Calculated properties

At the DFT-PBEsol level, Sn₂Si₄C₅Ge in Pmm2 shows a bulk modulus B0 of 146 GPa.
At the DFT-PBEsol level, BaSrSbBr in R3m (on the lattice of BaSrSbI) shows a bulk modulus B0 of 16 GPa.
At the DFT-r2SCAN level, RbAgSiF₆ in P312 shows a bulk modulus B0 of 28 GPa.
According to DFT-PBEsol, Hf₂InTe₄ in P2/m has a bulk modulus B0 of 28 GPa.
At the PET-OMat-S (machine-learned potential) level, FeCo₂Rh in Pmm2 (remark: not the ground state) shows a bulk modulus B0 of 153 GPa.
At the DFT-PBEsol level, RuAgCo2Al4 in I4/mmm shows a bulk modulus B0 of 179 GPa.
According to SevenNet-l3i5 (machine-learned potential), Ti₃Pt₂NiSi₃ in Cm has a bulk modulus B0 of 165 GPa.
According to DFT-r2SCAN, Cr₄Zn₂CS in P3̄m1 (remark: not the ground state; doubtful: it relaxed to a cell whose proportions differ from the given one's by over 8%) has a bulk modulus B0 of 91 GPa.
At the DFT-HSE06 level, HfRh₄Cu₂Si in P4/mmm shows a bulk modulus B0 of 220 GPa.
At the MACE-MPA-0 (machine-learned potential) level, Ir₃Au in I4/mmm shows a bulk modulus B0 of 302 GPa.
According to DFT-r2SCAN, CrFe5Ga2 in I4/mmm (remark: doubtful: it relaxed to a cell whose proportions differ from the given one's by over 8%) has a bulk modulus B0 of 146 GPa.
According to DFT-r2SCAN, TiVCr in Imma (at the lattice parameters of TiTaCr) has a bulk modulus B0 of 121 GPa.